Simulation summary

ordered SnS1.5Te0.25Se0.25 (space group Pm) by HSE06+D3(BJ) => mixing energy relative to Sn2S3Se and Sn2S3Te in the Pmn21 structure 2.337 meV per atom